Calculated properties

C40 CrSi2, (10-10) surface plane, terminated by a half layer of Si, with Cr beneath / r2SCAN / work function 4.57 eV; vs experimental value: CrSi2 (P6222): work function = 3.7 eV
La5AgZn4 (P4/mmm, tetragonal), (100) surface plane, terminated by 5 La, with AgZn4 beneath / r2SCAN / work function 2.93 eV
ordered Ga0.75Al0.25 (Cmmm, orthorhombic), (110) surface plane, terminated by 2 Ga, with GaAl beneath / r2SCAN / work function 4.21 eV
Cu2InSeS2 (Cc, monoclinic), (010) surface plane, InSe-terminated, with CuS beneath / r2SCAN / work function 5.18 eV
ordered SrPt2Ga1.5Al0.5 (P-4m2, tetragonal), (100) surface plane, SrPt2Ga2-terminated, with SrPt2GaAl beneath / r2SCAN / work function 3.63 eV
TbZn (Pm-3m, cubic), (111) surface plane, Zn-terminated, with Tb beneath / r2SCAN / work function 3.71 eV
cubic SrRuO3 (Pm-3m, cubic), (210) surface plane, terminated by RuO (out of RuO2), with SrO beneath / r2SCAN / work function 4.07 eV; vs experimental value: SrRuO3 (perovskite, Pnma): work function = 5.2 eV
Ti3Fe2Ga3 (P-62m), (0001) surface, ending in Fe2Ga3 over 3 Ti / r2SCAN / work function 3.97 eV
Tm2Mo2C3 (C2/m, monoclinic), (100) surface plane, C-terminated, with Tm beneath / r2SCAN / work function 4.89 eV
Fe2AlB2 (Cmmm), (010) surface, ending in Al over Fe / r2SCAN / work function 4.01 eV
Sc3SnC (Pm-3m, cubic), (110) surface plane, terminated by a half layer of Sc, with ScSnC beneath / r2SCAN / work function 2.63 eV
TbPd2Si2 (I4/mmm, tetragonal), (001) surface plane, Si-terminated, with 2 Pd beneath / r2SCAN / work function 4.61 eV
La6SnBi (P4/mmm, tetragonal), (101) surface plane, terminated by 2 La, with LaSn beneath / r2SCAN / work function 2.56 eV
LuAgPb (P-62m, hexagonal), (11-21) surface plane, terminated by a half layer of AgPb, with 2 Pb beneath / r2SCAN / work function 4.23 eV
HgSnSe (Cmme, orthorhombic), (010) surface plane, Hg-terminated, with SnSe beneath / r²SCAN+rVV10 / work function 4.16 eV
CsCl-type YAu, (110) surface plane, YAu-terminated, with YAu beneath / r2SCAN / work function 3.34 eV
D03 Fe3Al, (100) surface plane, FeAl-terminated, with 2 Fe beneath / r2SCAN / work function 3.76 eV
MnBe2 (P63/mmc), (10-10) surface, ending in half a plane of Mn2Be over 2 Be / r2SCAN / work function 4.63 eV
G-phase Hf6Co16Si7, (110) surface plane, terminated by a half layer of Co, with Hf2Co8Si3 beneath / r2SCAN / work function 4.26 eV
AuNbS2 (P-6m2, hexagonal), (10-11) surface plane, terminated by a half layer of S, with S and Nb beneath / r2SCAN / work function 5.31 eV
La5Ti5O17 (Pnnm, orthorhombic), (110) surface plane, O-terminated, with O (out of Ti2O4), La, a half layer of O, a half layer of O and Ti beneath / r2SCAN / work function 2.83 eV
La2PdPtZn4 (Amm2, orthorhombic), (001) surface plane, La-terminated, with 2 Zn and Pt beneath / r2SCAN / work function 2.62 eV
Mn2CoSn3 (Cmmm, orthorhombic), (110) surface plane, terminated by a half layer of MnSn, with Sn beneath / r2SCAN / work function 4.33 eV
Nb2P5 (Pnma, orthorhombic), (101) surface plane, P-terminated, with a half layer of P and P beneath / r2SCAN / work function 5.23 eV